Computed values

formula, space group, case, functional, "Q_Bader(Ru), q = +1 [e]", "Q_Bader(Ru), q = 0 [e]"
Al₃InP₄, "P-43m, no. 215", "Ru_Al, alloy with an ordered atomic arrangement", DFT (r2SCAN), 0.25, 0.24